First-principles data

- the gas-phase ligand exchange MoO2F2 + SiH2Cl2 → MoH(O)2F + SiHCl2F: ωB97X-D3(BJ) ΔS_rxn at 298 K and 1 bar 11.6 J/(mol K), ZPE correction to ΔH_rxn -1.5 kJ mol⁻¹